When monoclinic La₂Ta₂C₃ (C2/m) is calculated with optPBE-vdW, the DOS within ~0.2 eV of EF is 0.685 states/eV per atom.
When tetragonal Pb₃HgS₄ (P4/mmm) is calculated with PBEsol, the DOS within ~0.2 eV of EF is 0.105 states/eV per atom.
When LaCuAuGe2 (I-4m2) is calculated with r2SCAN, the DOS within ~0.2 eV of EF is 0.260 states/eV per atom.
When RhSn2 (I4/mcm) (+1% biaxial strain in the (001) plane) is calculated with PBEsol, the DOS within ~0.2 eV of EF is 0.386 states/eV per atom and the direction-averaged in-plane stress σip (positive for tension) is 2.222 GPa.